Calculated properties

A Zn atom (bonded to 4 O at 1.88 to 2.02 Å) in amorphous In-Zn-O with In:Zn = 1:5 (defect-free quenched configuration #4) was studied in r2SCAN with semicore states (remark: such values missed their lab check; a learned potential made the glass), where its quadrupole coupling C_Q of ⁶⁷Zn equals -23.0 MHz.